Computed values

| Formula | Symmetry | System | Theory | Result |
|---|---|---|---|---|
| ordered Pd2Al1.5Ga1.5 | #6 | Pm configuration, 61% heteroatomic pairs | PET-OMAD-S (machine-learned potential) | θ_D from elastic constants 351.8 K |
| NiAs-type NbS | #194 | - | r²SCAN | θ_D from elastic constants 527.0 K |
| Sn2Zn3Se2Te3 | #12 | - | GGA-PBEsol | θ_D from elastic constants 201.1 K |
| Co2NbB4 | #71 | - | r²SCAN | θ_D from elastic constants 876.5 K |
| CoTa | #71 | - | PET-OMat-S (machine-learned potential) | θ_D from elastic constants 302.3 K |
| Cs2TeCl4I2 | #87 | - | r²SCAN | θ_D from elastic constants 122.6 K |
| TaKSe2 | #194 | - | SG4 | θ_D from elastic constants 289.9 K |
| MnZn4Se4Te | #82 | - | r²SCAN | θ_D from elastic constants 253.0 K |
| ordered AlP0.6As0.4 | #5 | - | PET-MAD-S 1.6 (machine-learned potential) | θ_D from elastic constants 463.6 K |
| ZnAu4Hf | #12 | - | r²SCAN | θ_D from elastic constants 205.2 K |
| AlTlF6 | #148 | - | vdW-DF-cx | θ_D from elastic constants 320.5 K |
| CoRhV2 | #123 | - | GGA-PBEsol | θ_D from elastic constants 453.2 K |
| ordered In0.5Al0.5Te | #166 | - | PET-OMAD-S (machine-learned potential) | θ_D from elastic constants 208.9 K |
| CdHf | #129 | - | GGA-PBEsol | θ_D from elastic constants 225.2 K |
| AlPd2Pt | #123 | - | r²SCAN | θ_D from elastic constants 325.6 K |
| Hf6Zn4CdSi | Cmmm | - | r²SCAN | θ_D from elastic constants 238.3 K |
| Al4Cu2Ni | #65 | constrained to the IrCu2Al4 lattice | BEEF-vdW | θ_D from elastic constants 490.7 K |
| ordered Ga0.25Al0.75P0.75As0.25 | #156 | - | PBEsol+D3(BJ) | θ_D from elastic constants 444.3 K |
| CuAu3 | #59 | - | r²SCAN | θ_D from elastic constants 147.6 K |
| SnFr2H6 | #164 | - | GGA-PBEsol | θ_D from elastic constants 171.4 K |
| Cu2Nb | #139 | constrained to the MoCu2 lattice | GGA-PBEsol | θ_D from elastic constants 395.2 K |
| Co2N | #60 | - | GGA-PBEsol | θ_D from elastic constants 539.3 K |
| Ni2Cu2RhTa | #44 | - | r²SCAN | θ_D from elastic constants 428.3 K |
| SnGeSi4N8 | I-4 | - | GGA-PBEsol | θ_D from elastic constants 730.6 K; hole eff. mass (directional harmonic avg.) 1.464 m_0 |
| AgAuNiIn | P3m1 | - | GGA-PBEsol | θ_D from elastic constants 204.9 K |
| PbSn3Co2 | #42 | constrained to the Rh2Sn3Pb lattice | GGA-PBEsol | θ_D from elastic constants 239.8 K |
| CdZn3S3Te | R3m | - | LDA | θ_D from elastic constants 269.1 K |
| CeSb5 | C2/m | - | PET-OMat-S (machine-learned potential) | θ_D from elastic constants 181.0 K |
| As2S2Se | #58 | - | GGA-PBEsol | θ_D from elastic constants 313.1 K |
| Zn2BaSi | #160 | - | GGA-PBEsol | θ_D from elastic constants 268.5 K |
| AgPd2Sr2 | #15 | - | r²SCAN | θ_D from elastic constants 203.0 K |
| BiBa2PO6 | #225 | - | r²SCAN | θ_D from elastic constants 442.8 K |